| compound | symmetry | method | lowest zone-center optical phonon frequency (negative if imaginary) [cm^-1] |
|---|---|---|---|
| tetragonal PtPd<sub>6</sub>Au | P4/mmm | PET-OMat-S (machine-learned potential) | 78.83 |
| monoclinic Ti<sub>4</sub>Si<sub>3</sub>Ge | P2/m | PET-OMAD-S (machine-learned potential) | 19.20 |
| monoclinic WV<sub>3</sub>P<sub>4</sub> | Pm | PET-OMat-S (machine-learned potential) | 147.7 |
| trigonal WVSi<sub>4</sub>C<sub>6</sub> | P3m1 | SevenNet-0 (machine-learned potential) | 62.39 |
| hexagonal Co<sub>3</sub>Cu | P6<sub>3</sub>/mmc | PET-OMat-S (machine-learned potential) | 118.7 |
| tetragonal FeNi<sub>9</sub>Cu<sub>2</sub> | P4/mmm | PET-OMat-S (machine-learned potential) | 107.2 |
| orthorhombic Nb<sub>4</sub>Zn | Fmmm | MACE-MPA-0 (machine-learned potential) | 62.08 |
| tetragonal NdY<sub>2</sub>O<sub>4</sub>Cl | P4/mmm | MACE-MPA-0 (machine-learned potential) | -100.9 |